Computed values

compound, symmetry, system, functional, remark, result
atomic F adsorbed on α-cristobalite SiO2(101) with 4.9 OCH3 per nm², -, "coverage 0.61 per nm², reacted: HF (with H from the surface, unbound)", HSE06-D3//r2SCAN+rVV10, not checked against measurements; other products may be lower, reactive adsorption energy from the gas (negative if exothermic) -2.04 eV
a-GaZnO (Ga:Zn = 1:5), -, "Zn atom (neighbours O at 1.94, 1.96 and 2.03 Å; H at 1.72 Å; nearest metal Zn at 2.67 Å; 1.72 Å from the defect) at an O vacancy holding one H (charge -1; as H on metal; the missing O was bonded to 4 Zn; nearest metals Zn at 1.4 Å, Zn at 1.6 Å, Zn at 1.8 Å, Zn at 2.2 Å and Zn at 3.6 Å)", HSE06 ΔSCF on r2SCAN geometries, "not checked against measurements; a learned potential made the glass; metals trap two of the electrons, and in HSE06 such forms are almost never as stable as charge +1; without the cell's charged background, about 0.2 eV higher per unit of positive charge", "EB(Zn 2p) − ⟨EB(Zn 2p, defect-free film)⟩ 0.43 eV"
gaseous MnBr(CO)4, -, name: bromotetracarbonylmanganese, ωB97M-V//ωB97X-D3(BJ), not checked against measurements; the double hybrid and the other functionals disagree, vertical IE 8.84 eV
clean β-Si3N4(0001) surface, -, "W atom (in F4W; bonded to 4 F, and to N of the surface) of reacted WF6 (split into F4W (on N and Si) and 2 × F (on Si)), coverage = 0.67/nm2", HSE06 ΔSCF on r2SCAN+rVV10 geometries, "its lab check passed, but had no case like this; the surface is metastable, as it has a lower form; its calibration, in a metal, may not carry over; other products may be lower; less sure, as electrons probably drifted into a level that the hole pulls down; functionals disagree widely; less sure for a transition metal in a compound", "W 4f7/2 BE (vs. E_vac of the adsorbate-free surface, one-point calibration to experiment) 42.46 eV"
fcc Ir Σ3(112)[1-10] symmetrical tilt grain boundary with W solute, -, "substitutional at an Ir site 0.5 Å from the GB plane, one solute per 0.72 nm²", r²SCAN, this method missed its lab check, segregation energy relative to a substitutional site in bulk Ir (negative = favorable segregation) 0.35 eV
surface dissociation step CH3CN* + * → CH3C* + N* on Al/Ni-terminated NiAl(110), -, -, RPBE//rev-vdW-DF2, not checked against measurements, "reaction energy relative to isolated adsorbed species, without coadsorbate interactions 0.32 eV"
ruthenium, #194, "point defect C_{i}, in equilibrium with CH4 and H2 at 1 bar each, compound phases excluded", r²SCAN, this method missed its lab check on heats of solution, base-10 logarithm of the solid solubility of carbon at 100 °C in atoms per matrix atom -29.8; base-10 logarithm of the solid solubility of carbon at 400 °C in atoms per matrix atom -14.2; base-10 logarithm of the solid solubility of carbon at 800 °C in atoms per matrix atom -6.8
HfZrO4, P21, "interstitial N, an ordered alloy", DD-RSH-CAM, a lower state may be missing; a further charge may be stable; this method missed its lab check, most positive stable charge state 3 e; minimum stable charge state -3 e
clean (111) facet of Cu, -, "reaction Ru(tmm)(CO)3 → Ru(tmm)(CO)2* + CO* (Ru(tmm)(CO)3 = tricarbonyl(trimethylenemethane)ruthenium) at a full inhibitor layer of 1,3-dimethylimidazol-2-ylidene (bound by IMe → C5H7N2* + ½ H2; 3.4 per nm²), less one molecule per cell,, 10 Pa gas pressure, 1.48 nm² cell", transition-state theory on r2SCAN+rVV10, "not checked against measurements; the inhibitors move aside, over an unknown barrier; with estimated vibrations", "activation energy for reaction out of the adsorbed state from the Arrhenius equation at 250 °C 0.60 eV; lg(A/s⁻¹) for the forward reaction of the adsorbed reactant, T = 250 °C 13.0; log10(k/s⁻¹) from the adsorbed state at 250 °C 7.3; log10 of the reverse rate constant in s⁻¹ at 250 °C 7.5; log10 of the site-normalized forward reaction rate in s⁻¹ at 250 °C, treating the reaction as irreversible -1.6"
silicon carbide, #186, "1/3[2-1-10](0001) slip, shuffle set", HSE06 on r2SCAN geometries, not checked against measurements, "unstable stacking-fault energy, also relaxed sideways 4040 mJ/m²"
clean Ga-adatom GaN(000-1)-(2×2) surface, -, "reaction SiH4(g) → SiH3* + H* (dissociative adsorption; SiH3 goes to the Ga adatom and H to the N rest atom) at an adatom and the nearest rest atom (bare Ga and bare N), surface cell area 1.05 nm²", HSE06-D3(BJ)//r2SCAN+rVV10, not checked against measurements, "adsorption energy of the reactant before it reacts (negative values mean binding) -0.57 eV; reaction energy ΔE, separated reactants → product -3.31 eV"
Co3HfB2, #191, geometry optimized at the r²SCAN level, PBEsol + Boltzmann transport with a constant mean free path, the same calculation in r2SCAN missed its lab check; the lattice has imaginary phonons at 295 K in one or more functionals; so anisotropic that a polycrystal's value can lie far from the mean, "ordinary Hall effect (OHE) coefficient in a weak a-axis magnetic field at 295 K (negative for electrons) 0.736 ×10⁻¹⁰ m³/C; low-field ordinary RH (295 K, H ∥ c) -3.08 ×10⁻¹⁰ m³/C; ordinary RH at 295 K (low-field limit, directional average, negative if electron-like) -0.538 ×10⁻¹⁰ m³/C"
electron-impact fragmentation of Fe(NO)2 gas into the positive ion Fe(NO)⁺ and the negative ion NO⁻, -, -, ωB97M-V//ωB97X-D3(BJ), not checked against measurements; spin-contaminated, reaction threshold energy from thermochemistry at 0 K 9.35 eV
molybdenum phosphide, #187, "freestanding [2-1-10]-oriented nanowire, 0.58 nm in diameter,, 6 atoms/cell, cell formula Mo3P3", r²SCAN, "magnetic here, unlike the bulk, perhaps spuriously", average bond length change upon relaxation from the ideal cut 0.5 %; maximum transverse internuclear separation d_max in the wire 4.8 Å
c-silicon, -, "C_{Si}-Zn_{Si} complex, charge 0, spin 1, about C3v symmetry, nucleus: Si with 4 Si at 2.35 to 2.37 Å, 2.35 Å from the atom with the most spin, mean of 6 alike", r2SCAN on HSE06 geometries, the isotropic part lacks core polarization, isotropic HFCC of ²⁹Si -5.89 MHz; A_dip(²⁹Si) (A∥ = A_iso + 2A_dip) -2.36 MHz
gas-phase reaction Zr(iPr)(NMe2)3 → Zr(NMe2)3 + iPr, -, -, a collision-limit estimate on PBE0-D3(BJ), not checked against measurements, "upper-bound log10 k(p→∞) at 200 °C, with k in s⁻¹ -8.2; upper-bound log10 k(p→∞) at 300 °C, with k in s⁻¹ -3.4; upper-bound log10 k(p→∞) at 400 °C, with k in s⁻¹ 0.0"